At the one-shot HSE06 on r2SCAN+rVV10 orbitals and geometries level, an unsupported 6-cation-layer HfO$_{2}$ (001) slab cleaved from the monoclinic P21/c phase (26 Å² surface cell, 3 H$_{2}$O added to each of the top and bottom faces) (remark: not checked against measurements) shows a formation energy relative to monoclinic P21/c bulk and gas-phase H$_{2}$O at 0 K of -79.0 meV per cation.